Simulation summary

| Formula | Space group | Case | Theory | Result |
|---|---|---|---|---|
| (11-20)-oriented CdZnSeTe surface | P3m1 | t_film = 8.6 Å | DFT-PBEsol | ionization potential 5.58 eV |
| GaAl₅Sb₆ | P3m1 | neutral native Sb interstitial (Sbᵢ), vs. pure elements, 36 atoms/cell | PET-OMat-S (machine-learned potential) | formation energy 2.92 eV |